Calculated properties

| Formula | Space group | Case | Method | Remark | Result |
|---|---|---|---|---|---|
| BaY2S3 | P-3m1 | Sc substituting for Y, 1 in 8 | HSE06 | - | substitutional energy 0.64 eV |
| Mn2Ge | - | slab cut parallel to the (10-10) plane, around 14 angstroms thick, outermost manganese swapped out for nickel | HSEsol | - | density of states N(E) averaged over approximately EF ± 0.2 eV 0.323 states/eV per atom; spin polarization P close to the Fermi level -11.70 %; largest local spin magnetic moment μ_spin 3.965 μB |
| In3N2P | #9 | neutral N-on-P antisite defect, 36-atom supercell, elemental reference states | PBEsol | - | ΔEf 0.50 eV |
| Mg2Zn3S4Se | #8 | neutral Zn vacancy defect (next to 3 S and 1 Se), 30-atom supercell, elemental reference states | SOGGA11 | doubtful: it includes the strain energy of another functional's geometry | ΔEf 3.97 eV |
| YAlO3 | #26 | - | N12 | doubtful | hole effective mass mh* harmonically averaged over directions 1.047 mₑ |
| Hf2CoNi6 | - | slab cut parallel to the (001) plane, thickness ≈ 12 Å, indices referred to the ordered cell, Ru substituted for the outermost Ni | PBEsol | - | work function Φ 5.18 eV |
| Sn6Ge7Si3 | #6 | neutral Ge vacancy defect (site 2 of 7), 32-atom supercell, elemental reference states | r2SCAN | doubtful | ΔEf 1.95 eV |
| YInI6 | C2 | sheet, 2 layers | r2SCAN | - | ionization potential 6.78 eV |